First-principles data

Calculations on GeSi (P3m1) (+1.2% [11-20] uniaxial strain) with PET-OMat-S (machine-learned potential) yield a wavenumber of the lowest-lying optical phonon at the Brillouin zone centre (negative if imaginary) of 57.82 cm⁻¹.
With SevenNet-l3i5 (machine-learned potential), we obtain for scandium tantalate (P-4m2) a wavenumber of the lowest-lying optical phonon at the Brillouin zone centre (negative if imaginary) of -148.1 cm⁻¹.
Calculations on Bi2Cl2MoW (P-6m2) with RPBE yield a net magnetic moment μ of 0.2 Bohr magnetons per atom.
Calculations on GeHf4O16SiSn2 (P-4m2) with DFT (PBE) yield a computed minimum direct band gap of 3.356 eV.
Calculations on Ge2SbScTe5 (P3m1) (under an applied pressure of 4 GPa) with DFT (LDA) yield a volume of 26 Å³ per atom.
Calculations on lanthanum scandate (P2/m) with DFT (PBEsol) yield a wavenumber of the lowest-lying optical phonon at the Brillouin zone centre (negative if imaginary) of -148.5 cm⁻¹.
With PW91, we obtain for Br2Li4Se2Sr (P4/mmm) (remark: doubtful: it includes the strain energy of another functional's geometry) an enthalpy of formation of -1.6 eV atom⁻¹.
With MACE-MPA-0 (machine-learned potential), we obtain for AsGaNi2 (Pmc21) ((001) in-plane biaxial strain of +2%) a strain-induced change in total energy of 3.662 meV per atom and a mean biaxial stress (tension positive) of 2.081 GPa.